{"formula": "Ti5CuAu2", "sg": "P4/mmm, #123", "xc": "r2SCAN", "remark": "the magnetic order is undecided", "net magnetic moment μ [μB per atom]": 0.00}
{"formula": "La2Y7HgN9", "sg": "P4/mmm", "xc": "r2SCAN", "net magnetic moment μ [μB per atom]": 0.00}
{"formula": "TiPd5Au4", "sg": "Cmmm, #65", "xc": "r2SCAN", "net magnetic moment μ [μB per atom]": 0.00}
{"formula": "V8C3O", "sg": "P2, #3", "xc": "r2SCAN", "net magnetic moment μ [μB per atom]": 0.00}
{"formula": "PdAl16Ti7O40", "sg": "Pmm2", "xc": "HSE06", "net magnetic moment μ [μB per atom]": 0.00}
{"formula": "Sm4Re3Al5", "sg": "C2221, #20", "xc": "PBEsol", "remark": "4f moments left out", "net magnetic moment μ [μB per atom]": 0.00}
{"formula": "K3Y3AgMgGaSe3S6", "sg": "P1, #1", "xc": "r2SCAN", "net magnetic moment μ [μB per atom]": 0.00}
{"formula": "potassium tetraoxotechnetate(VII)", "sg": "Pbcn, #60", "xc": "r²SCAN+rVV10", "net magnetic moment μ [μB per atom]": 0.00}
{"formula": "Hf3Mo5Si4", "sg": "Pm, #6", "xc": "r2SCAN", "net magnetic moment μ [μB per atom]": 0.00}
{"formula": "Mn2In2Ti4N5", "sg": "P-3m1", "xc": "r2SCAN", "net magnetic moment μ [μB per atom]": 0.00}
{"formula": "LiAgZn4Al2O8", "sg": "Pm, #6", "xc": "r2SCAN", "net magnetic moment μ [μB per atom]": 0.00}
{"formula": "CaLaTh2N4", "sg": "P2/m, #10", "xc": "r2SCAN", "net magnetic moment μ [μB per atom]": 0.00}
{"formula": "Na3Sr2Th3F18", "sg": "I-43m, #217", "xc": "r2SCAN", "net magnetic moment μ [μB per atom]": 0.00}
{"formula": "Nb2B3Sb", "sg": "Imma, #74", "xc": "r2SCAN", "net magnetic moment μ [μB per atom]": 0.00}
{"formula": "cadmium phosphorus triselenide", "sg": "R-3, #148", "xc": "r²SCAN+rVV10", "net magnetic moment μ [μB per atom]": 0.00}
{"formula": "BaFe2Al9", "sg": "P6/mmm, #191", "xc": "r2SCAN", "net magnetic moment μ [μB per atom]": 0.00}
{"formula": "thorium ditelluride", "sg": "P-3m1, #164", "xc": "r²SCAN+D4", "net magnetic moment μ [μB per atom]": 0.00}
{"formula": "CsLiB2C14", "sg": "Pmmm", "xc": "LDA", "net magnetic moment μ [μB per atom]": 0.00}
{"formula": "Y11N13", "sg": "P4/mmm, #123", "xc": "r2SCAN", "net magnetic moment μ [μB per atom]": 0.00}
{"formula": "Au5Ga6Al6Si", "sg": "Cm", "xc": "r2SCAN", "net magnetic moment μ [μB per atom]": 0.00}
{"formula": "Y2Co3Ga", "sg": "R-3m, #166", "xc": "r2SCAN", "net magnetic moment μ [μB per atom]": 0.65}
{"formula": "Ba4Y3F17", "sg": "R-3, #148", "xc": "r2SCAN", "net magnetic moment μ [μB per atom]": 0.00}
{"formula": "Cd6Te5S", "sg": "P3m1, #156", "xc": "r²SCAN+rVV10", "net magnetic moment μ [μB per atom]": 0.00}
{"formula": "BaSr4O5", "sg": "I4/m", "xc": "r²SCAN+rVV10", "net magnetic moment μ [μB per atom]": 0.00}